Calculated properties

PBE predicts that the (110) surface of AlAu2Mn (Fm-3m) (4.5 Å film) has a surface energy of 0.9 J/m2.
PBE predicts that the (11-20) surface of PbTaSe2 (P-6m2) (5.1 Å film) (remark: doubtful: it includes the strain energy of another functional's geometry) has a surface energy of 0.8 J/m2.
PBEsol predicts that the (11-20) surface of AlInN2 (R-3m) (7.7 Å film) has a surface energy of 2.1 J/m2.
MACE-MPA-0 (machine-learned potential) predicts that the (11-20) surface of ZnCdSe2 (P3m1) (8.1 Å film) has a surface energy of 0.2 J/m2.
LAK predicts that the (11-20) surface of Cd5S2SeTe2 (R3m) (8.7 Å film) (remark: doubtful: it includes the strain energy of another functional's geometry) has a surface energy of 0.3 J/m2.
MACE-MPA-0 (machine-learned potential) predicts that the (10-11) surface of titanium(II) oxide (TiO) (P-62m) (7.1 Å film) has a surface energy of 1.2 J/m2.
PBE predicts that the (100) surface of Ga2AlPAs2 (I-4m2) (7.9 Å film) (remark: doubtful: it includes the strain energy of another functional's geometry) has a surface energy of 0.7 J/m2.
PET-OMAD-S (machine-learned potential) gives the (110) surface of Hf4ZrC5 (C2/m) (9.3 Å film) a surface energy of 3.7 J/m2.